DFT results

Formula & Symmetry & Theory & Lowest optical phonon at the zone centre (negative if imaginary) [cm⁻¹] \\
\hline
Ba2MnIn2O6 & R-3m & SevenNet-l3i5 (machine-learned potential) & -153.3 \\